Ta-Cr compound Ta2Cr in I4/mmm | r2SCAN+rVV10 | largest atomic moment 0.58 μB | magnetisation 0.10 T | size of the spin polarisation at Fermi level 36 % | lead of parallel spins over the best other order 8 meV per magnetic atom
cobalt titanium selenide (CoTi3Se6) in R-3 | r2SCAN (remark: the magnetic order is undecided) | largest atomic moment 1.86 μB | magnetisation 0.00 T | size of the spin polarisation at Fermi level 0.00 % | lead of parallel spins over the best other order -8 meV per magnetic atom